Ba2CuScO4 [#123], (1 0 0) surface plane by r2SCAN+U+rVV10 => specific surface energy 1.12 J m⁻²
La2In3Sn3 [Pmmm], (111) surface by DFT-r2SCAN => specific surface energy 0.70 J m⁻²
Ti5CuSb3 [#193], (10-10) surface plane by DFT-r2SCAN => specific surface energy 1.24 J m⁻²
Sc3SiN2 [P63/mmc], (20-21) surface by DFT-PBEsol => specific surface energy 1.60 J m⁻²